Calculations on a C atom (bonded to 3 H and N; one of 6 alike) of intact adsorbed ZrCp(NMe2)3 on bare Mo(110) (coverage 0.89 per nm²) with PBEsol ΔSCF on r2SCAN+rVV10 geometries (remark: not checked against measurements) yield a C 1s BE shift (adsorbate-free surface WF added, ref. C bonded to 3 H and N in ZrCp(NMe2)3 gas) of -0.52 eV. With r2SCAN+rVV10, we obtain for Y-doped BaZrO3 perovskite with 1 Y on Zr sites and 1 interstitial hydrogen per 8 f.u. (most favorable arrangement found, cell and ions relaxed, space group P1, referred to pseudo-cubic axes a ≤ b ≤ c) (remark: not checked against measurements) a lattice parameter a of 4.194 Å, a unit cell parameter b of 4.224 Å, a c lattice parameter of 4.238 Å, a cell volume per formula unit of 75.08 Å³, a ⟨B–X–B⟩ angle (B = octahedral cation, X = bridging anion) of 170.4 degrees and a largest absolute difference between a cell angle and 90° of 0.2 degrees. With r2SCAN+rVV10 on rev-vdW-DF2 geometries, we obtain for an ordered monolayer of the amine C18H39N (R-NH2 → RNH2*, R = octadecyl) on bare MgO(100) (4.55 molecules per nm², 2 per cell) (remark: not checked against measurements) a reaction energy per molecule relative to the uncoated surface and gas-phase molecules (negative = favorable) of -2.23 eV. With r2SCAN+rVV10, we obtain for HfO2:(Al,W) in the polar Pca2₁ phase, on 6.25% and 3.12% of cation sites respectively (fully relaxed, single Hf29Al2WO64 SQS) a mass density ρ of 10.192 g/cm^3 and an effective polar phonon wavenumber of 302 1/cm. Calculations on the N adatom on Al/Co-terminated CoAl(110) at an initial I coverage of 3.3 nm⁻² (simulation cell of 0.91 nm² in the surface plane) with rev-vdW-DF2 yield a Bader charge on the adsorbate (net) of -1.63 e, a Δφ on adsorption of -0.09 eV and a highest harmonic wavenumber of the adsorbate of 785 1/cm. Calculations on the reaction H(g) + SiH2Cl* → SiH2* + HCl(g) (abstraction by a radical) at a surface Si atom on otherwise H-covered 4H-SiC(0001) (a neighbouring Si bears H, 0.98 nm² cell) with transition-state theory on r2SCAN+rVV10 (remark: this method missed its lab check on barriers) yield a log10 of the gas-surface reaction rate in s⁻¹ per free site at a reactant gas pressure of 1 Torr and 1100 °C of 4.6, a log10 of the gas-surface reaction rate in s⁻¹ per free site at a reactant gas pressure of 1 Torr and 1350 °C of 4.8 and a log10 of the gas-surface reaction rate in s⁻¹ per free site at a reactant gas pressure of 1 Torr and 1600 °C of 4.9. With HSE06 hybrid DFT, we obtain for near-interface P_In in an Al2O3/InP(001) stack with an In-terminated InP surface (distance into InP from interface 1 of 0.4 Å, interface 1 being the upper (001) face of InP with cation termination, against Al2O3, neighbours 3 O + 2 P) (remark: one site in one model; includes a wider rearrangement of the stack; a charge may be bound only by the small cell; this method missed its lab check; includes rebonding) a ΔQ = (Σ mi ΔR_i²)^½ between charge states +2 and 0 of 23.1 amu^½ Å. Calculations on a substitutional Pt dopant adjacent to a Li interstitial defect in diamond cubic Si (charge 0, spin 1/2, about C1 symmetry, nucleus: Si with 4 Si at 2.34 to 2.36 Å, 3.81 Å from the atom with the most spin) with PBEsol on HSE06 geometries (remark: the ground state is unsure) yield an integrated spin magnetization in the atom's Voronoi volume of 0.029 electrons. Calculations on the reaction Al(EtCp)I* → AlI* + (EtCp)* on Al-terminated NiAl(100) with harmonic transition-state theory on RPBE//rev-vdW-DF2 (remark: an adsorbate's ring lies on the surface, and has nearly left its metal; the barrier may be far too high, as the path may not begin at the reactant's lowest pose) yield a log10(k1/s⁻¹), forward step, T = 200 °C of 11.7, a log10(k1/s⁻¹), forward step, T = 300 °C of 12.2 and a log10(k1/s⁻¹), forward step, T = 400 °C of 12.5. Calculations on a F atom occupying an O lattice site adjacent to a Nb atom occupying a Hf lattice site in monoclinic HfO2 (P21/c, no. 14) (ground-state structure at each charge state q) with DD-r2SCAN (remark: the pair may not be bound; its two charges lie on unlike sites or axes; not checked against measurements) yield a double donor level (2+/+) above Ev of 3.76 eV, a dε(+2/+1)/dP, referenced to the VBM of 16 meV/GPa and a d(EC − ET)/dp, +2/+1 level of -8 meV/GPa. With rev-vdW-DF2, we obtain for a single F adatom on uncoated RuAl(110) (remark: not checked against measurements) an adsorption energy relative to the free atom (negative = bound) of -4.763 eV. Calculations on the ligand transfer F* + AlCl(CH3)2 → Cl* + AlF(CH3)2, which hands Cl to a top Mg atom (originally bonded to 5 F) on MgF2(110) facet (lateral cell area of 1.58 nm²) with r2SCAN+rVV10 yield a ZPE contribution to the adsorption energy of the unreacted adsorbed state of 0.05 eV. Calculations on gaseous AsMe2(SMe) (name: (methanethiolato)dimethylarsine) with binary-encounter-Bethe (BEB) theory on G0W0 levels//ωB97X-D3(BJ) (remark: not checked against measurements) yield an E(σ_max) for electron-impact ionization of 64 eV. Calculations on an O atom (bonded to 1 In and 2 Ga; 2.67 Å from the defect) at an O vacancy holding one H (charge +1; as H on metal; the missing O was bonded to 1 In and 2 Ga; nearest metals Ga at 2.0 Å, In at 2.1 Å, Ga at 2.2 Å, Ga at 3.1 Å and In at 3.6 Å) in amorphous oxide with a metal composition of In:Ga:Zn = 1:4:1 with HSE06 on r2SCAN geometries (remark: such values missed their lab check; a learned potential made the glass) yield a ¹⁷O C_Q of 5.13 MHz. With r2SCAN+rVV10, we obtain for the etch step SF4(g) → 3 F (each on 1 Si) + SF (on 1 N), with the surface's Si-N parted, and Si-N and Si-N formed (SF4 breaking its S-F bond) on clean (0001)-oriented β-Si3N4 surface (periodic slab with a lateral area of 1.50 nm²) (remark: the surface is metastable, as it has a lower form) a calculated pre-reaction bandgap of the thin slab with surface states of 2.87 eV and a calculated bandgap of the thin slab with surface states in the adsorbed-product configuration of 0.80 eV. With DD-RSH-CAM, we obtain for Rh on Zr's site in ZrSiO4 (I41/amd) (remark: less sure for a partly filled d or f shell) a transition level (3+/0) above Ev of 1.42 eV, a transition level (3+/0) below Ec of 6.57 eV, an acceptor level (0/-) above Ev of 2.27 eV, an acceptor level (0/-) below Ec of 5.72 eV, a double acceptor level (-/2-) above Ev of 4.31 eV and a double acceptor level (-/2-) below Ec of 3.69 eV. With RPBE//rev-vdW-DF2, we obtain for IrF3 adsorbed on Ir(100) (remark: the same calculation in rev-vdW-DF2 missed its lab check on binding energies) a Gibbs adsorption energy within the harmonic approximation at 200 °C and 10 Pa of -1.88 eV, a Gibbs adsorption energy within the harmonic approximation at 300 °C and 10 Pa of -1.60 eV and a Gibbs adsorption energy within the harmonic approximation at 400 °C and 10 Pa of -1.31 eV. With TASK, we obtain for the Ge dangling bond backed by Si_2Ge, with added F, in the interface region of SiO2 on a strain-relaxed Si0.5Ge0.5(001) substrate (at a depth of 0.5 Å in the Si0.5Ge0.5 from interface 2) (remark: one site in one model; one charge is only metastable; a lower structure may be missing; the same calculation in HSE06 missed its lab check) a thermodynamic charge-state transition energy (+2/0) from the valence band top of Si0.5Ge0.5 of -1.49 eV. With r2SCAN on HSE06 geometries, we obtain for Hf on Zr's site next to interstitial O in monoclinic ZrO2 (P21/c) (charge +1, spin 1/2, about C1 symmetry, nucleus: O with 1 O at 1.37 Å, 2 Zr at 2.19 to 2.58 Å and 1 Hf at 2.81 Å, part of the defect and with the most spin) (remark: this charge is never the stable one) an integrated spin magnetization in the atom's Voronoi volume of 0.503 electrons. With HSE06 hybrid DFT, we obtain for V_O in amorphous In-Zn-O (In:Zn = 1:3 at. ratio) (simulation cell of 153 atoms, sample ID 1) (remark: a learned potential made the glass; not checked against measurements; the RPA puts such levels lower in energy) an Ec − E(+2/0), lowest-energy site for each charge state of -0.47 eV. With PBEsol on r2SCAN geometries, we obtain for an excess Bi atom in non-crystalline Ta2N (relaxed from the largest voids, site-averaged) (remark: the same calculation in r2SCAN missed its lab check; a learned potential made the glass; single hops understate the barrier to diffusion) a lowest barrier for a single hop of 2.74 eV. With G0W0@ωB97X-D3(BJ)//ωB97X-D3(BJ), we obtain for gaseous TiCl4(thf) (name: tetrachloro(tetrahydrofuran)titanium) (remark: not checked against measurements) a vertical ionization energy from occupied level 7 (counted from the HOMO, degenerate levels as one) of 12.6 eV, a vertical ionization energy from occupied level 8 (counted from the HOMO, degenerate levels as one) of 12.8 eV, a vertical ionization energy from occupied level 9 (counted from the HOMO, degenerate levels as one) of 12.8 eV, a vertical ionization energy from occupied level 10 (counted from the HOMO, degenerate levels as one) of 12.9 eV, a vertical ionization energy from occupied level 11 (counted from the HOMO, degenerate levels as one) of 13.2 eV and a vertical ionization energy from occupied level 12 (counted from the HOMO, degenerate levels as one) of 13.3 eV. Calculations on CdTe (F-43m) at a substitutional Cl doping level of 4.5×10²⁰ cm⁻³ (Te-site dopant fraction x = 3.12%) (periodic doping with neutral atoms, cell held at the pristine r2SCAN+rVV10 size and shape) with r2SCAN meta-GGA (remark: the same calculation in HSE06 missed its lab check) yield a change in the electron optical mass on including SOC (rigid bands of the undoped host filled with as many electrons) of 0.0 %. With r2SCAN with HSE06 band edges, we obtain for Re on Al's site in rhombohedral LaAlO3 (R-3c) (in the growth that favours it most, with chemical potentials relative to the elements of 0 eV for Re and -4.56 eV for Al) (remark: not checked against measurements) an E_form at the VBM (q = -2) of 12.05 eV and a formation energy with the Fermi level at midgap of 1.08 eV. Calculations on the gas-phase ligand exchange MoHCp(CO)3 + AlCl3 → MoCpCl(CO)3 + AlHCl2 with transition-state theory with Eckart tunneling on ωB97M-V//ωB97X-D3(BJ) (remark: not checked against measurements) yield a log10(k∞/cm³ molecule⁻¹ s⁻¹) at 100 °C of -24.5, a log10(k∞/cm³ molecule⁻¹ s⁻¹) at 200 °C of -22.4, a log10(k∞/cm³ molecule⁻¹ s⁻¹) at 300 °C of -21.1 and a log10(k∞/cm³ molecule⁻¹ s⁻¹) at 400 °C of -20.1. With HSE06 hybrid DFT, we obtain for a Pt atom occupying a Ga lattice site in zinc-blende GaP (F-43m, no. 216) (charge -2, spin 1/2, about Cs symmetry, nucleus: P with 3 Ga at 2.31 to 2.33 Å and 1 Pt at 2.32 Å, 2.32 Å from the atom with the most spin, mean of 2 alike) (remark: the isotropic part lacks core polarization) a ³¹P principal hyperfine coupling constant (smallest in magnitude) of 18.7 MHz, a median-magnitude eigenvalue of A(³¹P) of 19.9 MHz and a ³¹P A-tensor principal component of greatest magnitude of 55.5 MHz. Calculations on an Ir atom occupying a Ti lattice site in tetragonal SrTiO3 (I4/mcm, no. 140) (total spin moment of 1 μB in the 0 charge state and 0 μB in the -1 charge state) with HSE06 hybrid DFT (remark: depends on the cell's size; may include a distortion of the host itself) yield a ΔQ in the one-dimensional configuration coordinate diagram (0/-1) of 1.34 amu^½ Å and a maximum atomic displacement between charge states 0 and -1 of 0.07 Å. Calculations on the reaction Co(Me-amd)2(g) + 21/10 (CH3)3CNH2(g) → Co(s) + 21/10 CH3C(CH2)NH2(g) + 14/5 CHCNH2(g) + 3/5 N2(g) + 9/2 CH4(g) (Me-amd: N,N'-dimethylacetamidinate) with optB88-vdW//rev-vdW-DF2 (remark: this method missed its lab check, putting depositions too far uphill) yield a reaction energy (electronic) of 5.95 eV, a Gibbs free energy of reaction at 200 °C and 1 bar partial pressure of each gas of 0.23 eV, a Gibbs free energy of reaction at 300 °C and 1 bar partial pressure of each gas of -0.83 eV and a Gibbs free energy of reaction at 400 °C and 1 bar partial pressure of each gas of -1.88 eV. With transition-state theory with Eckart tunneling on r2SCAN-D4//ωB97X-D3(BJ), we obtain for the protonolysis reaction AlF3(g) + HBr(g) → AlBrF2(g) + HF(g) (remark: the same calculation in ωB97M-V missed its lab check on rates; overstated, as the saddle lies below the reactants) a log10(k∞/cm³ molecule⁻¹ s⁻¹) at 100 °C of -12.7, a log10(k∞/cm³ molecule⁻¹ s⁻¹) at 200 °C of -11.8, a log10(k∞/cm³ molecule⁻¹ s⁻¹) at 300 °C of -11.2 and a log10(k∞/cm³ molecule⁻¹ s⁻¹) at 400 °C of -10.9. With r2SCAN meta-GGA, we obtain for an O atom (bonded to 1 Ga and 3 Zn; to 4 Zn without the defect; 3.03 Å from the defect) at an O vacancy (charge +2; the missing O was bonded to 2 Ga and 1 Zn; nearest metals Zn at 2.5 Å, Ga at 2.9 Å, Ga at 2.9 Å, Zn at 2.9 Å and Ga at 3.1 Å) in amorphous Ga-Zn oxide (Ga:Zn = 1:1) (remark: such values missed their lab check; a learned potential made the glass; includes a lasting rearrangement of the glass) a ¹⁷O C_Q of 3.37 MHz and a quadrupolar asymmetry parameter ηQ of 0.32. Calculations on the reaction Ru(CH2CHCHCH2)(PhEt)* → Ru(CH2CHCHCH2)* + PhEt* on Ru(10-15) precovered with 11.8 H per nm² (1.69 nm² cell, PhEt: ethylbenzene) with r2SCAN+rVV10//rev-vdW-DF2 (remark: the same calculation in rev-vdW-DF2 missed its lab check on clean surfaces' barriers; the clean surface's value is doubtful) yield a ΔEa,app (covered − clean), with gas-phase reference states of 1.64 eV. With RPBE//rev-vdW-DF2, we obtain for SiH2I on TaSi2(10-12) with Si termination and an I precoverage of 6.5 per nm² (simulation cell of 1.53 nm² in the surface plane) (remark: the same calculation in rev-vdW-DF2 missed its lab check on clean surfaces; the surface itself rearranges; the layer rearranges into a higher form than its reference, and a lower one may exist; the search may have missed a lower arrangement of the layer) a formation energy w.r.t. SiH4(g) + HI(g) + H2(g) of 1.03 eV and a ΔΔE_ads vs. clean surface (positive = weaker binding) of 2.01 eV.